DFT results

Task: estimate the hybrid DFT (HSE06) result for the neutral hydrogen interstitial (H(i)) in monoclinic Ba2Pd6BAs (C2/m) (30-atom cell, chemical potentials of the pure elements) (remark: doubtful: it includes the strain energy of another functional's geometry).
Answer: formation energy 0.0 eV